Computed values

LaNiSn2 (Cmcm, no. 63), r2SCAN structure, axes a < c < b
functional: PBEsol + Boltzmann transport with a constant mean free path
remark: the same calculation in r2SCAN missed its lab check
normal Hall coefficient at 295 K (low field along a, negative for n-type conduction): 6.81 ×10⁻¹⁰ m³/C
weak-field ordinary Hall coefficient at 295 K with the magnetic field along the b axis: 1.73 ×10⁻¹⁰ m³/C
ordinary weak-field Hall coefficient at 295 K with the field along the c axis (negative for electron-like carriers): 0.293 ×10⁻¹⁰ m³/C
ordinary Hall effect (OHE) coefficient averaged over orientations at 295 K (weak field, negative for electrons): 2.94 ×10⁻¹⁰ m³/C